Relaxed structures from a DFT study of interstitial O near the interface of orthorhombic Hf0.5Zr0.5O2(100) on amorphous SiO2

They can include metastable forms and reference structures, such as a clean host or a free molecule. Learned potentials proposed many of the starting structures, and made any amorphous part.

A periodic cell (Hf25O175Si37Zr25, charge +1, net moment 1 μB), relaxed in HSE06:
262
Lattice="11.3069 0 0 0.0483 11.343 0 0 0 25.8547" pbc="T T T"
O 9.69 7.967 0.006
O 8.857 5.772 0.055
O 2.911 6.031 0.12
O 11.268 10.119 0.09
O 6.676 1.037 0.176
O 4.96 7.639 0.232
O 0.176 6.413 0.326
O 7.275 8.804 0.289
O 9.227 1.772 0.381
O 4.854 4.132 0.425
O 2.481 10.913 0.378
Zr 2.369 1.786 0.95
Zr 9.085 4.011 1.096
Hf 3.574 9.286 1.081
Zr 11.326 8.432 1.214
Hf 1.429 5.033 1.259
Zr 4.676 5.852 1.295
Zr 6.824 10.679 1.286
Hf 10.452 0.496 1.432
Hf 5.863 2.761 1.368
Hf 8.245 7.338 1.417
O 10.973 3.857 1.737
O 4.197 1.595 1.806
O 6.619 6.139 1.825
O 8.773 10.68 1.786
O 1.89 8.348 1.859
O 5.328 10.04 2.421
O 0.893 1.042 2.463
O 2.001 3.33 2.519
O 7.637 3.292 2.467
O 3.087 5.516 2.55
O 9.917 7.858 2.561
O 8.85 5.574 2.662
O 4.18 7.838 2.679
O 11.033 10.137 2.685
O 6.443 0.994 2.758
O 5.256 4.077 2.998
O 0.721 6.196 2.985
O 7.507 8.591 2.989
O 3.004 10.677 3.013
O 9.785 1.67 3.053
Zr 4.569 0.468 3.625
Zr 0.216 2.806 3.618
Zr 7.043 5.095 3.696
Zr 2.448 7.344 3.688
Zr 9.261 9.643 3.733
Hf 7.932 1.777 4.044
Hf 3.44 4.035 4.047
Hf 5.67 8.568 3.986
Hf 1.241 10.857 3.992
Hf 10.291 6.276 4.056
O 3.54 1.978 4.487
O 10.359 4.22 4.513
O 5.835 6.516 4.478
O 1.278 8.785 4.507
O 8.122 11.075 4.524
O 0.508 1.273 5.022
O 5.074 10.325 5.037
O 7.297 3.536 5.067
O 2.791 5.788 5.081
O 9.583 8.062 5.066
O 1.69 3.527 5.252
O 8.487 5.793 5.261
O 3.955 8.063 5.274
O 10.734 10.355 5.272
O 6.222 1.268 5.363
O 9.188 2.009 5.736
O 4.699 4.245 5.718
O 0.215 6.523 5.719
O 6.982 8.806 5.671
O 2.493 11.086 5.692
Zr 2.311 1.784 6.306
Zr 9.105 4.054 6.331
Zr 4.582 6.327 6.31
Zr 0.078 8.616 6.298
Zr 6.862 10.864 6.31
Hf 10.365 0.617 6.628
Hf 8.125 7.409 6.621
Hf 3.653 9.677 6.631
Hf 5.857 2.858 6.69
Hf 1.365 5.115 6.67
O 6.429 6.232 7.116
O 1.926 8.566 7.131
O 4.133 1.742 7.202
O 10.946 3.987 7.174
O 8.683 10.835 7.18
O 0.829 1.123 7.596
O 9.901 7.946 7.645
O 7.628 3.425 7.725
O 3.142 5.661 7.676
O 5.41 10.231 7.664
O 11.034 10.212 7.835
O 8.771 5.683 7.863
O 4.273 7.978 7.87
O 6.518 1.158 8.003
O 1.985 3.391 7.952
O 0.764 6.269 8.34
O 7.525 8.574 8.319
O 9.774 1.767 8.408
O 5.245 3.963 8.422
O 3.07 10.826 8.364
Zr 6.944 5.214 8.937
Zr 2.505 7.428 8.892
Zr 9.224 9.736 8.906
Zr 4.747 0.635 8.987
Zr 0.179 2.883 8.969
Hf 10.22 6.413 9.197
Hf 1.226 10.823 9.163
Hf 5.709 8.705 9.304
Hf 7.939 1.923 9.374
Hf 3.429 4.025 9.373
O 5.717 6.614 9.685
O 1.224 8.772 9.653
O 10.325 4.357 9.832
O 3.543 1.968 10.004
O 8.314 11.283 9.971
O 0.635 1.22 10.113
O 9.614 8.158 10.232
O 2.743 5.826 10.252
O 5.167 10.468 10.262
O 7.313 3.708 10.418
O 8.425 5.975 10.412
O 10.725 10.38 10.369
O 3.902 8.199 10.539
O 1.617 3.543 10.637
O 6.206 1.453 10.652
O 7.042 8.974 10.931
O 11.329 6.561 11.013
O 9.178 2.221 11.141
O 4.675 4.313 11.052
O 2.278 10.858 11.118
Zr 2.178 1.556 11.534
Zr 9.047 4.288 11.511
Zr 4.462 6.411 11.453
Zr 0.138 8.671 11.454
Hf 10.003 0.422 11.676
Zr 6.743 10.971 11.708
Hf 8.245 7.572 11.841
Hf 1.24 5.274 11.868
Hf 5.909 3.056 12.139
O 6.389 6.41 12.151
O 1.831 8.253 12.282
Hf 3.363 9.514 12.323
O 10.871 4.008 12.519
O 0.278 1.504 12.619
O 8.464 11.145 12.592
O 3.013 5.839 12.836
O 9.9 8.206 12.884
O 10.979 10.344 12.939
O 3.472 1.013 12.974
O 8.783 5.827 12.994
O 5.169 10.416 13.099
O 6.083 1.284 13.161
O 7.458 3.84 13.235
O 4.622 7.772 13.169
O 1.895 3.3 13.281
Si 0.284 2.891 13.428
O 7.293 8.323 13.516
O 4.531 3.442 13.58
Si 6.112 7.274 13.565
Si 4.786 0.525 13.806
O 0.81 5.874 13.776
Si 10.345 9.302 14.023
Si 7.815 5.188 14.154
O 2.71 9.882 14.172
Si 2.283 6.153 14.331
Si 3.166 3.535 14.398
O 6.489 6.06 14.607
O 0.316 8.746 14.819
O 11.032 2.714 14.879
O 9.216 9.632 15.127
O 2.901 4.918 15.177
O 2.538 7.473 15.199
Si 1.88 8.96 15.19
O 4.739 0.684 15.429
O 2.861 2.379 15.488
O 8.688 5.025 15.494
O 0.36 0.347 15.99
Si 11.059 1.817 16.223
Si 4.092 1.849 16.39
O 5.064 3.154 16.541
O 9.523 7.393 16.455
O 9.509 1.63 16.63
Si 9.237 8.984 16.628
Si 9.4 5.81 16.735
O 1.794 9.601 16.693
O 10.794 5.059 17.063
Si 0.561 10.546 17.152
O 0.542 2.693 17.327
O 7.481 3.089 17.383
O 7.822 9.197 17.43
O 10.473 9.725 17.385
Si 6.015 3.608 17.768
O 3.649 1.44 17.899
Si 8.704 2.205 17.902
Si 11.08 3.868 18.137
O 6.069 5.194 18.122
O 8.608 5.606 18.11
O 0.813 0.054 18.501
O 8.119 0.966 18.737
O 9.74 3.146 18.73
Si 7.132 8.96 18.901
Si 7.302 5.843 18.989
O 5.5 2.817 19.077
O 5.533 9.169 19.189
O 7.296 7.412 19.285
Si 4.203 1.905 19.371
O 0.651 4.412 19.351
O 1.383 6.967 19.637
O 7.89 9.956 19.924
Si 8.493 0.081 20.028
O 0.588 9.407 19.998
Si 0.351 10.988 19.979
O 4.659 0.596 20.174
O 10.117 11.305 20.169
O 3.154 8.843 20.321
O 3.241 2.708 20.422
O 7.398 5.079 20.401
Si 1.172 5.532 20.356
Si 1.639 8.319 20.491
Si 4.744 8.889 20.593
O 2.605 5.144 20.96
O 1.061 0.422 21.157
O 7.983 0.873 21.315
O 5.04 4.349 21.321
O 5.213 7.525 21.343
Si 3.509 3.936 21.479
O 0.165 5.733 21.616
Si 6.567 4.63 21.703
O 5.091 10.007 21.719
Si 4.682 0.227 21.751
O 1.23 8.074 22.042
O 7.256 3.291 22.265
O 3.278 0.467 22.46
Si 7.246 1.696 22.45
Si 1.695 0.647 22.607
O 5.741 1.132 22.565
O 6.52 5.815 22.817
Si 0.507 6.82 22.771
Si 5.491 7.068 22.868
O 3.243 3.717 23.073
O 1.33 2.102 23.224
O 4.116 6.729 23.635
O 10.49 7.146 23.645
O 1.241 10.875 23.689
O 8.069 1.42 23.822
O 1.611 6.322 23.829
O 6.207 8.235 23.762
Si 2.405 2.89 24.186
O 10.489 4.855 24.319
Si 2.851 6.982 24.63
O 10.111 3.791 24.934
O 3.252 1.792 25.007
Si 10.168 6.511 25.127
O 2.666 8.487 25.186
Si 7.891 1.878 25.327
Si 5.907 8.664 25.268
Si 1.155 11.006 25.276
O 1.776 3.605 25.576
O 7.397 3.366 25.729
O 5.23 10.081 25.667
O 0.55 1.115 25.799

A periodic cell (Hf25O175Si37Zr25, charge +1, net moment 1 μB), relaxed in HSE06:
262
Lattice="11.3069 0 0 0.0483 11.343 0 0 0 25.8547" pbc="T T T"
O 8.851 5.771 0.049
O 9.683 7.967 0
O 2.905 6.031 0.113
O 11.262 10.119 0.083
O 6.67 1.036 0.169
O 4.953 7.639 0.225
O 0.169 6.413 0.32
O 7.268 8.803 0.282
O 9.22 1.772 0.374
O 4.847 4.131 0.419
O 2.475 10.913 0.372
Zr 2.362 1.786 0.944
Zr 9.078 4.011 1.09
Hf 3.567 9.285 1.075
Zr 11.319 8.432 1.207
Hf 1.423 5.033 1.253
Zr 4.669 5.852 1.288
Zr 6.817 10.679 1.279
Hf 10.446 0.495 1.426
Hf 5.856 2.76 1.361
Hf 8.239 7.337 1.411
O 10.967 3.856 1.73
O 4.191 1.594 1.799
O 6.612 6.138 1.819
O 8.766 10.679 1.779
O 1.883 8.347 1.853
O 5.322 10.04 2.414
O 0.887 1.041 2.457
O 1.994 3.329 2.513
O 7.63 3.291 2.461
O 3.08 5.515 2.543
O 9.911 7.858 2.555
O 8.843 5.574 2.655
O 4.174 7.838 2.673
O 11.027 10.137 2.678
O 6.437 0.994 2.751
O 9.779 1.669 3.047
O 5.25 4.075 2.992
O 0.714 6.195 2.979
O 7.501 8.59 2.983
O 2.998 10.676 3.007
Zr 4.562 0.468 3.618
Zr 0.21 2.806 3.612
Zr 7.037 5.095 3.69
Zr 2.442 7.343 3.682
Zr 9.254 9.643 3.726
Hf 7.925 1.776 4.038
Hf 3.433 4.034 4.041
Hf 5.663 8.567 3.98
Hf 1.234 10.856 3.986
Hf 10.285 6.275 4.05
O 3.533 1.977 4.48
O 10.352 4.219 4.507
O 5.828 6.515 4.471
O 1.271 8.784 4.5
O 8.115 11.075 4.518
O 0.501 1.272 5.016
O 5.067 10.324 5.03
O 7.291 3.535 5.061
O 2.784 5.787 5.075
O 9.576 8.062 5.059
O 1.683 3.526 5.245
O 8.48 5.792 5.254
O 3.949 8.062 5.268
O 10.727 10.354 5.265
O 6.215 1.267 5.356
O 9.181 2.007 5.73
O 4.693 4.244 5.712
O 0.208 6.522 5.713
O 6.975 8.805 5.665
O 2.486 11.085 5.686
Zr 2.304 1.783 6.299
Zr 9.099 4.053 6.325
Zr 4.576 6.326 6.304
Zr 0.072 8.615 6.292
Zr 6.856 10.863 6.304
Hf 10.359 0.616 6.622
Hf 8.119 7.408 6.614
Hf 3.646 9.675 6.625
Hf 5.851 2.857 6.684
Hf 1.358 5.114 6.663
O 6.422 6.231 7.11
O 1.92 8.565 7.125
O 4.126 1.741 7.196
O 10.939 3.986 7.167
O 8.677 10.834 7.174
O 0.822 1.122 7.59
O 9.895 7.945 7.639
O 7.621 3.424 7.718
O 3.135 5.66 7.669
O 5.403 10.23 7.658
O 11.027 10.211 7.829
O 1.978 3.39 7.946
O 8.764 5.682 7.857
O 4.267 7.977 7.863
O 6.511 1.157 7.996
O 0.757 6.268 8.334
O 7.518 8.572 8.313
O 9.767 1.766 8.401
O 5.239 3.962 8.416
O 3.063 10.825 8.358
Zr 6.937 5.213 8.931
Zr 2.499 7.427 8.886
Zr 9.217 9.734 8.9
Zr 4.74 0.634 8.981
Zr 0.173 2.882 8.963
Hf 10.213 6.412 9.19
Hf 1.219 10.822 9.157
Hf 5.702 8.704 9.298
Hf 7.932 1.922 9.368
Hf 3.422 4.024 9.367
O 1.217 8.771 9.646
O 5.71 6.613 9.678
O 10.318 4.356 9.826
O 3.535 1.967 9.997
O 8.307 11.281 9.964
O 0.627 1.219 10.108
O 2.736 5.825 10.246
O 9.607 8.156 10.226
O 5.16 10.467 10.255
O 7.306 3.707 10.412
O 8.418 5.973 10.406
O 10.717 10.379 10.363
O 3.895 8.198 10.532
O 6.199 1.452 10.645
O 1.61 3.542 10.631
O 7.035 8.973 10.925
O 4.669 4.312 11.046
O 11.322 6.56 11.008
O 9.171 2.22 11.134
O 2.271 10.857 11.112
Zr 4.455 6.41 11.447
Zr 0.132 8.669 11.448
Zr 2.171 1.555 11.528
Zr 9.04 4.286 11.505
Hf 9.998 0.422 11.67
Zr 6.736 10.97 11.702
Hf 8.238 7.571 11.836
Hf 1.233 5.273 11.862
Hf 5.902 3.055 12.133
O 6.382 6.409 12.145
O 1.825 8.252 12.275
Hf 3.356 9.513 12.317
O 10.864 4.006 12.514
O 0.271 1.502 12.613
O 8.458 11.143 12.585
O 3.006 5.838 12.83
O 9.893 8.206 12.878
O 10.973 10.343 12.933
O 3.466 1.012 12.968
O 8.776 5.826 12.988
O 5.163 10.415 13.092
O 6.077 1.283 13.155
O 7.452 3.839 13.228
O 4.616 7.772 13.163
O 1.888 3.299 13.275
Si 0.277 2.89 13.423
O 7.286 8.322 13.511
O 4.524 3.441 13.573
Si 6.105 7.273 13.559
Si 4.78 0.525 13.799
O 0.803 5.873 13.769
Si 10.339 9.301 14.017
Si 7.808 5.188 14.148
O 2.704 9.881 14.165
Si 2.276 6.152 14.325
Si 3.159 3.534 14.392
O 6.481 6.058 14.601
O 0.309 8.745 14.812
O 11.025 2.713 14.874
O 9.21 9.632 15.121
O 2.894 4.916 15.171
O 2.531 7.472 15.192
Si 1.874 8.959 15.183
O 4.734 0.684 15.422
O 2.854 2.378 15.482
O 8.681 5.026 15.488
O 0.354 0.346 15.985
Si 11.051 1.815 16.218
Si 4.085 1.85 16.383
O 9.516 7.393 16.448
O 5.055 3.156 16.533
O 9.501 1.628 16.623
Si 9.231 8.984 16.622
Si 9.393 5.811 16.728
O 1.789 9.6 16.686
O 10.786 5.058 17.057
Si 0.556 10.545 17.146
O 0.532 2.692 17.322
O 7.472 3.092 17.37
O 7.816 9.197 17.424
O 10.468 9.724 17.379
Si 6.007 3.612 17.758
O 3.644 1.44 17.892
Si 8.693 2.206 17.893
Si 11.069 3.867 18.131
O 6.063 5.198 18.112
O 8.602 5.607 18.104
O 0.812 0.049 18.496
O 8.103 0.969 18.729
O 9.729 3.145 18.722
Si 7.124 8.961 18.894
Si 7.295 5.845 18.982
O 5.493 2.824 19.068
O 5.524 9.168 19.181
O 0.638 4.411 19.347
O 7.29 7.414 19.279
Si 4.198 1.908 19.364
O 1.369 6.966 19.631
O 7.878 9.96 19.917
Si 8.482 0.085 20.019
O 0.574 9.407 19.998
Si 0.341 10.988 19.972
O 10.106 11.309 20.15
O 4.659 0.601 20.167
O 3.143 8.841 20.309
O 3.235 2.708 20.413
O 7.389 5.079 20.393
Si 1.16 5.532 20.35
Si 1.628 8.318 20.484
Si 4.733 8.889 20.584
O 2.593 5.143 20.954
O 1.045 0.423 21.153
O 7.978 0.877 21.308
O 5.029 4.354 21.313
O 5.202 7.525 21.335
Si 3.5 3.937 21.472
O 0.154 5.733 21.611
Si 4.674 0.229 21.743
Si 6.557 4.632 21.695
O 5.076 10.007 21.71
O 1.225 8.072 22.037
O 7.243 3.292 22.258
O 3.269 0.474 22.446
Si 7.239 1.697 22.444
Si 1.686 0.649 22.6
O 5.736 1.127 22.561
O 6.512 5.817 22.808
Si 0.5 6.819 22.766
Si 5.482 7.069 22.86
O 3.235 3.716 23.065
O 1.32 2.103 23.219
O 4.108 6.728 23.629
O 10.483 7.146 23.64
O 1.238 10.875 23.683
O 8.064 1.423 23.815
O 1.604 6.32 23.823
O 6.198 8.236 23.754
Si 2.397 2.89 24.18
O 10.483 4.854 24.313
Si 2.843 6.981 24.624
O 10.104 3.791 24.928
O 3.244 1.791 24.999
Si 10.161 6.511 25.122
O 2.659 8.487 25.18
Si 7.885 1.879 25.32
Si 5.899 8.664 25.261
Si 1.15 11.005 25.269
O 1.77 3.605 25.57
O 7.39 3.366 25.723
O 5.223 10.081 25.661
O 0.543 1.115 25.792

A periodic cell (Hf25O175Si37Zr25), relaxed in HSE06:
262
Lattice="11.3069 0 0 0.0483 11.343 0 0 0 25.8547" pbc="T T T"
O 9.706 8.023 0.026
O 2.91 6.014 0.107
O 11.22 10.212 0.072
O 6.648 1 0.167
O 4.951 7.631 0.222
O 9.196 1.692 0.337
O 7.269 8.82 0.277
O 4.904 4.144 0.402
O 0.274 6.662 0.418
O 2.453 10.902 0.388
Zr 9.19 4.018 0.82
Zr 2.402 1.79 0.974
Hf 3.57 9.281 1.066
Hf 1.337 5.021 1.167
Zr 11.312 8.559 1.236
Zr 4.666 5.84 1.293
Zr 6.833 10.664 1.3
Hf 10.454 0.541 1.442
Hf 5.918 2.778 1.353
Hf 8.25 7.371 1.429
O 4.232 1.625 1.815
O 10.971 3.777 1.797
O 8.787 10.682 1.798
O 6.593 6.212 1.857
O 1.883 8.409 1.884
O 7.684 3.328 2.412
O 5.314 10.059 2.416
O 0.916 1.068 2.469
O 2.015 3.345 2.512
O 3.063 5.527 2.521
O 8.867 5.65 2.64
O 9.922 7.921 2.583
O 4.169 7.852 2.676
O 11.04 10.2 2.706
O 6.474 1.01 2.752
O 5.267 4.108 2.978
O 0.716 6.166 3.004
O 7.494 8.661 2.986
O 3.015 10.735 3.032
O 9.795 1.644 3.086
Zr 4.592 0.501 3.623
Zr 0.222 2.838 3.61
Zr 7.086 5.114 3.636
Zr 2.424 7.34 3.657
Zr 9.262 9.684 3.74
Hf 7.949 1.819 4.012
Hf 3.435 4.057 4.01
Hf 10.284 6.299 4.037
Hf 5.662 8.573 3.977
Hf 1.257 10.889 3.997
O 3.538 1.998 4.486
O 10.349 4.241 4.527
O 5.851 6.53 4.485
O 1.279 8.803 4.51
O 8.119 11.11 4.538
O 0.515 1.288 5.034
O 7.304 3.559 5.047
O 5.078 10.338 5.033
O 2.798 5.8 5.068
O 9.58 8.087 5.074
O 1.691 3.55 5.245
O 6.206 1.293 5.346
O 8.486 5.815 5.256
O 3.956 8.075 5.276
O 10.732 10.374 5.28
O 9.184 2.029 5.745
O 4.696 4.258 5.711
O 0.217 6.546 5.726
O 6.983 8.827 5.675
O 2.496 11.104 5.712
Zr 2.313 1.808 6.294
Zr 9.111 4.076 6.311
Zr 4.594 6.333 6.281
Zr 0.083 8.631 6.285
Zr 6.865 10.891 6.291
Hf 10.369 0.637 6.616
Hf 8.128 7.428 6.606
Hf 3.661 9.687 6.62
Hf 5.861 2.88 6.666
Hf 1.367 5.135 6.652
O 6.431 6.252 7.123
O 1.929 8.586 7.138
O 4.138 1.762 7.202
O 10.951 4.003 7.177
O 8.683 10.852 7.186
O 0.83 1.143 7.597
O 9.902 7.965 7.649
O 7.626 3.446 7.718
O 3.142 5.679 7.667
O 5.413 10.249 7.657
O 11.038 10.229 7.834
O 1.992 3.406 7.946
O 8.776 5.7 7.86
O 4.277 7.995 7.875
O 6.525 1.174 7.992
O 0.767 6.283 8.343
O 7.528 8.588 8.327
O 9.777 1.782 8.415
O 5.248 3.984 8.417
O 3.077 10.84 8.371
Zr 6.946 5.232 8.921
Zr 2.507 7.442 8.878
Zr 9.229 9.75 8.893
Zr 4.75 0.651 8.968
Zr 0.184 2.898 8.955
Hf 10.221 6.43 9.186
Hf 1.229 10.836 9.151
Hf 5.711 8.721 9.293
Hf 7.94 1.94 9.358
Hf 3.433 4.045 9.354
O 5.719 6.63 9.69
O 1.227 8.785 9.657
O 10.328 4.372 9.832
O 3.549 1.985 10
O 8.319 11.298 9.978
O 0.646 1.231 10.105
O 2.749 5.84 10.248
O 9.614 8.172 10.234
O 5.177 10.485 10.251
O 7.315 3.723 10.412
O 8.426 5.989 10.409
O 10.727 10.394 10.367
O 6.209 1.471 10.643
O 1.617 3.558 10.629
O 3.903 8.217 10.55
O 7.037 8.984 10.942
O 4.676 4.325 11.049
O 11.331 6.576 11.011
O 9.175 2.235 11.142
O 2.282 10.867 11.12
Zr 4.468 6.424 11.446
Zr 0.136 8.684 11.447
Zr 2.183 1.568 11.517
Zr 9.051 4.299 11.5
Hf 9.992 0.433 11.667
Zr 6.744 10.985 11.694
Hf 8.243 7.581 11.835
Hf 1.242 5.285 11.852
Hf 5.913 3.068 12.118
O 6.393 6.409 12.155
O 1.824 8.268 12.293
Hf 3.358 9.522 12.317
O 10.873 4.017 12.515
O 0.279 1.509 12.605
O 8.46 11.156 12.597
O 3.01 5.85 12.827
O 9.899 8.21 12.881
O 10.967 10.356 12.943
O 3.467 1.024 12.973
O 8.788 5.832 12.994
O 6.08 1.295 13.149
O 5.165 10.425 13.089
O 7.46 3.842 13.23
O 4.627 7.771 13.178
O 1.9 3.308 13.268
Si 0.289 2.896 13.411
O 7.297 8.32 13.524
O 4.537 3.451 13.574
Si 6.116 7.272 13.567
Si 4.785 0.536 13.791
O 0.808 5.878 13.769
Si 10.338 9.306 14.019
Si 7.82 5.187 14.148
O 2.712 9.887 14.18
Si 2.281 6.159 14.32
Si 3.169 3.543 14.382
O 6.496 6.058 14.612
O 0.309 8.755 14.822
O 11.05 2.709 14.867
O 9.205 9.614 15.129
O 2.902 4.924 15.167
O 2.529 7.474 15.198
Si 1.876 8.963 15.188
O 4.742 0.692 15.417
O 2.861 2.389 15.477
O 8.692 5.011 15.492
O 0.352 0.324 15.986
Si 11.063 1.801 16.201
Si 4.087 1.852 16.376
O 5.059 3.154 16.549
O 9.517 7.371 16.466
O 9.508 1.625 16.59
Si 9.219 8.961 16.627
Si 9.399 5.786 16.739
O 1.782 9.589 16.701
O 10.793 5.034 17.074
Si 0.542 10.527 17.154
O 0.543 2.666 17.315
O 7.482 3.063 17.37
O 7.796 9.164 17.422
O 10.453 9.706 17.388
Si 6.021 3.578 17.776
O 3.635 1.433 17.881
Si 8.707 2.174 17.875
Si 11.08 3.832 18.135
O 8.608 5.571 18.113
O 6.074 5.155 18.16
O 0.774 0.036 18.506
O 8.137 0.914 18.688
O 9.739 3.104 18.718
Si 7.091 8.921 18.888
Si 7.315 5.811 19.011
O 5.523 2.751 19.07
O 5.482 9.082 19.173
O 7.306 7.384 19.283
Si 4.207 1.862 19.357
O 0.654 4.347 19.358
O 1.319 6.9 19.685
O 7.811 9.944 19.909
Si 8.466 0.045 20.003
O 0.616 9.386 20.005
Si 0.328 10.957 19.988
O 4.634 0.526 20.128
O 10.079 11.205 20.172
O 3.273 2.669 20.424
O 7.435 5.066 20.43
Si 1.158 5.451 20.391
O 3.123 8.72 20.402
Si 1.585 8.248 20.544
Si 4.722 8.81 20.601
O 2.605 5.088 20.974
O 1.002 0.432 21.16
O 7.962 0.879 21.262
O 5.06 4.351 21.271
O 5.248 7.468 21.343
Si 3.546 3.9 21.481
Si 4.661 0.171 21.711
Si 6.576 4.61 21.717
O 0.16 5.593 21.663
O 5.08 9.954 21.693
O 1.079 8.001 22.065
O 7.231 3.254 22.271
O 3.251 0.401 22.404
Si 7.22 1.658 22.427
O 5.713 1.093 22.509
Si 1.682 0.646 22.595
O 6.511 5.775 22.845
Si 0.452 6.7 22.815
Si 5.495 7.037 22.885
O 3.336 3.667 23.078
O 1.383 2.116 23.205
O 4.099 6.72 23.617
O 10.415 6.904 23.683
O 1.218 10.9 23.692
O 8.028 1.334 23.791
O 1.609 6.287 23.841
O 6.201 8.219 23.761
Si 2.486 2.841 24.193
Si 2.846 6.972 24.634
O 10.01 3.768 24.851
O 3.286 1.703 24.995
O 2.671 8.482 25.172
Si 7.862 1.815 25.294
O 10.818 4.84 25.303
Si 10.194 6.518 25.255
Si 5.898 8.66 25.266
Si 1.141 11.066 25.279
O 1.905 3.56 25.594
O 7.38 3.312 25.66
O 5.213 10.073 25.657
O 0.573 1.179 25.808
O 8.733 5.887 25.851
